DFT results

Compound, Symmetry, System, Method, Remark, Result
Cu2SbTe3, Cc, -, r²SCAN, -, D(E) averaged from about 0.4 eV below to about 0.4 eV above E_F 0.493 states/eV per atom
Ca-Au-Al compound CaAu2Al, P63/mmc, "nickel-for-gold substitution (NiAu), 25% Ni-doped", GGA-PBEsol, -, D(E) averaged from about 0.4 eV below to about 0.4 eV above E_F 0.485 states/eV per atom
Ca-Au-Zn compound Ca3Au2Zn9, C2/m, "neutral vacancy on the zinc sublattice (VZn) (9-fold site), supercell of 28 atoms", r²SCAN, -, D(E) averaged from about 0.4 eV below to about 0.4 eV above E_F 0.395 states/eV per atom
Ru-Pt compound RuPt8, I4/mmm, "rhodium-for-platinum substitution (RhPt) (next to 10 Pt and 2 Ru), 1/24 substitution", GGA-PBEsol, -, D(E) averaged from about 0.4 eV below to about 0.4 eV above E_F 1.504 states/eV per atom
beta1-Cu3Al, -, "manganese-for-aluminum substitution (MnAl), 1/8 substitution", r2SCAN+rVV10, -, D(E) averaged from about 0.4 eV below to about 0.4 eV above E_F 0.274 states/eV per atom; spin polarization near the Fermi level -5.57 %; net spin magnetic moment per cell 4.367 μB; maximum spin magnetic moment on a single atom 4.073 μB
Ta-Mn compound Ta3Mn, P4/mmm, -, r²SCAN, -, D(E) averaged from about 0.4 eV below to about 0.4 eV above E_F 0.660 states/eV per atom
ordered Ta0.5Nb2.5Ir, P-4m2, "zirconium-for-niobium substitution (ZrNb) (site 2 of 2), 1/20 substitution", r2SCAN+SOC, -, D(E) averaged from about 0.4 eV below to about 0.4 eV above E_F 0.624 states/eV per atom
Mn-Fe-Pt-Ni compound MnFePtNi5, Pmmm, "rhenium-for-manganese substitution (ReMn), 1/4 substitution", r²SCAN, -, D(E) averaged from about 0.4 eV below to about 0.4 eV above E_F 0.610 states/eV per atom; spin polarization near the Fermi level -31.29 %; net spin magnetic moment per cell 39.71 μB; maximum spin magnetic moment on a single atom 3.846 μB
HfZr2CN2, I4/mmm, "phosphorus-for-carbon substitution (PC), 1/5 substitution", r²SCAN, -, D(E) averaged from about 0.4 eV below to about 0.4 eV above E_F 0.278 states/eV per atom
Ca4Mn5CuNi2As8, Fmm2, -, r²SCAN, -, D(E) averaged from about 0.4 eV below to about 0.4 eV above E_F 0.345 states/eV per atom; spin polarization near the Fermi level 7.63 %; maximum spin magnetic moment on a single atom 4.026 μB; ΔE_mix vs. P-4m2 Ca2Cu3NiAs4 and P-4m2 Ca2Mn3NiAs4 -8.296 meV atom⁻¹
Nb3Si2 (niobium silicide), P4/mbm, -, AM05, -, D(E) averaged from about 0.4 eV below to about 0.4 eV above E_F 0.601 states/eV per atom
La2IrAu3Ga4, C222, "Pt substituting for Au (5-fold site), 1 in 9", GGA-PBEsol, -, D(E) averaged from about 0.4 eV below to about 0.4 eV above E_F 0.573 states/eV per atom
Zr2TiMoC4 (zirconium titanium molybdenum carbide), P-1, -, LDA, -, D(E) averaged from about 0.4 eV below to about 0.4 eV above E_F 0.341 states/eV per atom
Ca-Mg-Cu compound CaMg3Cu3, P63/m, -, r²SCAN, -, D(E) averaged from about 0.4 eV below to about 0.4 eV above E_F 0.350 states/eV per atom
SnGe11, Pm, "Al substituting for Ge (site 1 of 11), 1 in 44", GGA-PBEsol, -, D(E) averaged from about 0.4 eV below to about 0.4 eV above E_F 0.114 states/eV per atom
NiPt, C2/m, "neutral Ni vacancy (next to 4 Ni and 8 Pt), 32-atom cell", r2SCAN+rVV10, -, D(E) averaged from about 0.4 eV below to about 0.4 eV above E_F 1.047 states/eV per atom; spin polarization near the Fermi level -48.58 %; net spin magnetic moment per cell 18.15 μB; maximum spin magnetic moment on a single atom 1.058 μB
Ti-Ni compound Ti3Ni4, R-3, "tantalum-for-nickel substitution (TaNi) (14-fold site), 1/16 substitution", r²SCAN, -, D(E) averaged from about 0.4 eV below to about 0.4 eV above E_F 0.918 states/eV per atom
Hf3Ta2S2Se8, P1, "iodine-for-selenium substitution (ISe) (site 1 of 8), 1/16 substitution", r²SCAN, -, D(E) averaged from about 0.4 eV below to about 0.4 eV above E_F 0.227 states/eV per atom
La2PdSi3 (lanthanum palladium silicide), Fmmm, "barium-for-lanthanum substitution (BaLa) (next to 4 Pd and 8 Si), 1/8 substitution", r²SCAN, -, D(E) averaged from about 0.4 eV below to about 0.4 eV above E_F 0.424 states/eV per atom
BaRh2P2 (barium rhodium phosphide), I4/mmm, -, GGA-PBEsol, -, D(E) averaged from about 0.4 eV below to about 0.4 eV above E_F 0.628 states/eV per atom
Ag-Al compound Ag7Al, P4/mmm, -, HSE06, doubtful, D(E) averaged from about 0.4 eV below to about 0.4 eV above E_F 0.257 states/eV per atom
Ta2Mo3, R-3m, "neutral Ta vacancy, 35-atom cell", HSEsol, -, D(E) averaged from about 0.4 eV below to about 0.4 eV above E_F 0.515 states/eV per atom
Zr2Si (dizirconium silicide), I4/mcm, "chromium-for-zirconium substitution (CrZr), 25% Cr-doped", r2SCAN+rVV10, -, D(E) averaged from about 0.4 eV below to about 0.4 eV above E_F 0.591 states/eV per atom; spin polarization near the Fermi level 22.61 %; net spin magnetic moment per cell 1.874 μB; maximum spin magnetic moment on a single atom 3.259 μB
Mg-Sc-Rh compound MgScRh4, F-43m, -, r²SCAN, -, D(E) averaged from about 0.4 eV below to about 0.4 eV above E_F 0.803 states/eV per atom
Y-Ga-Al compound YGa5Al, P4/mmm, "neutral gallium interstitial (Ga_i), supercell of 28 atoms", HISS, -, D(E) averaged from about 0.4 eV below to about 0.4 eV above E_F 0.316 states/eV per atom
Y-Ni-Ag compound Y3Ni2Ag3, P-62m, -, GGA-PBEsol, -, D(E) averaged from about 0.4 eV below to about 0.4 eV above E_F 0.632 states/eV per atom
K2NaZnF6, I4/m, "Sr substituting for K, 1 in 6", HSE06, -, D(E) averaged from about 0.4 eV below to about 0.4 eV above E_F 0.374 states/eV per atom
La3Fe2Cu2Si4, Immm, -, r2SCAN+rVV10, -, D(E) averaged from about 0.4 eV below to about 0.4 eV above E_F 0.637 states/eV per atom
Bi4As3 (bismuth arsenide), R-3m, "neutral carbon at an interstitial site (C_i), supercell of 28 atoms", GGA-PBEsol, -, D(E) averaged from about 0.4 eV below to about 0.4 eV above E_F 0.471 states/eV per atom
Pd-W-Al compound Pd7WAl16, Fmmm, two dopants in close proximity, AM05, -, D(E) averaged from about 0.4 eV below to about 0.4 eV above E_F 0.387 states/eV per atom
Sc-Ru-Co compound Sc2Ru3Co, R-3m, -, GGA-PBEsol, -, D(E) averaged from about 0.4 eV below to about 0.4 eV above E_F 1.054 states/eV per atom; spin polarization near the Fermi level -14.34 %; maximum spin magnetic moment on a single atom 0.578 μB
In3Sn5, Pmmm, "neutral Sn vacancy (site 2 of 4), 32-atom cell", LDA, -, D(E) averaged from about 0.4 eV below to about 0.4 eV above E_F 0.504 states/eV per atom